Simulation summary

We ran PBEsol+SOC on Zr<sub>2</sub>Ge (space group P4/nmm) (remark: doubtful: it includes the strain energy of another functional's geometry) and found that its formation energy from the elements is -0.7 eV/atom.
When Fe<sub>5</sub>CoNi<sub>6</sub> (space group Immm) is calculated with DFT (PBEsol), the formation energy from the elements is -0.1 eV/atom.
We ran HSE06+D3(BJ) on C3H5NSe2 (space group P-1) and found that its formation energy from the elements is 0.0 eV/atom.
We ran DFT (PBEsol) on In<sub>3</sub>Ga<sub>4</sub>P<sub>3</sub>Sb<sub>4</sub> (space group R3m) and found that its formation energy from the elements is -0.1 eV/atom.
When Sr4PdCuZn2 (space group P-62m) is calculated with PET-OMat-S (machine-learned potential), the formation energy from the elements is -0.3 eV/atom.
We ran PET-OMat-S (machine-learned potential) on USn (space group P4/mmm) (remark: doubtful: it relaxed to a cell whose proportions differ from the given one's by over 8%) and found that its formation energy from the elements is 0.1 eV/atom.
When NbMoRuPt (space group F-43m) is calculated with PET-OMat-S (machine-learned potential), the formation energy from the elements is 0.0 eV/atom.
When bismuth diselenide (space group R-3m) is calculated with DFT-LDA (remark: doubtful: it includes the strain energy of another functional's geometry), the formation energy from the elements is -0.2 eV/atom.
We ran PET-MAD-S 1.6 (machine-learned potential) on LiCa<sub>2</sub>AgCl<sub>6</sub> (space group R3) and found that its formation energy from the elements is -2.2 eV/atom.
We ran SCAN+rVV10 on MgLaPt<sub>2</sub>Al<sub>2</sub> (space group P-3m1) and found that its formation energy from the elements is -1.2 eV/atom.
We ran TM on BaIrSnO<sub>6</sub> (space group P312) and found that its formation energy from the elements is -1.6 eV/atom.
When BaCaCu4O6 (space group P21/m) is calculated with BEEF-vdW, the formation energy from the elements is -1.4 eV/atom.
When Pd<sub>4</sub>Ag<sub>3</sub>Sn<sub>2</sub> (space group C2/m) is calculated with DFT (PBEsol), the formation energy from the elements is -0.3 eV/atom.
When Mn<sub>3</sub>Ga (space group Fm-3m) is calculated with DFT-LDA (remark: not the ground state; doubtful: it includes the strain energy of another functional's geometry), the formation energy from the elements is 0.5 eV/atom.
We ran TPSS on InBP<sub>2</sub> (space group P3m1) (remark: doubtful: it includes the strain energy of another functional's geometry) and found that its formation energy from the elements is 0.2 eV/atom.
We ran DFT (PBEsol) on FeIr2Al4 (space group I4/mmm) and found that its formation energy from the elements is -0.6 eV/atom.
We ran HSE06 hybrid DFT on Sc<sub>6</sub>HfGeN (space group F-43m) (remark: doubtful: it includes the strain energy of another functional's geometry) and found that its formation energy from the elements is -0.5 eV/atom.
When Mo<sub>2</sub>Re<sub>2</sub>S<sub>7</sub>Se (space group P3m1) is calculated with vdW-DF3-opt1 (remark: doubtful: it includes the strain energy of another functional's geometry), the formation energy from the elements is -0.7 eV/atom.
When P<sub>2</sub>S<sub>7</sub> (space group P-1) is calculated with rev-vdW-DF2, the formation energy from the elements is -0.2 eV/atom.
When Sc<sub>8</sub>Si (space group I4/mmm) is calculated with MACE-MPA-0 (machine-learned potential), the formation energy from the elements is -0.1 eV/atom.
When Sc<sub>4</sub>CoZnAlGa (space group R3m) is calculated with rev-vdW-DF2 (remark: doubtful: it includes the strain energy of another functional's geometry), the formation energy from the elements is -0.5 eV/atom.
We ran vdW-DF-cx on Al5N3Sb2 (space group I4/mmm) (remark: doubtful: it includes the strain energy of another functional's geometry) and found that its formation energy from the elements is -0.5 eV/atom.
We ran GAM on AgGa (space group Pm-3m) and found that its formation energy from the elements is -0.1 eV/atom.
When K4CuP2 (space group R-3m) is calculated with PET-OMat-S (machine-learned potential), the formation energy from the elements is -0.3 eV/atom.